DFT results

[DFT (r2SCAN)] triclinic GaIn2BNP3 (P1): mean shortest distance from In to any other atom = 2.263 Å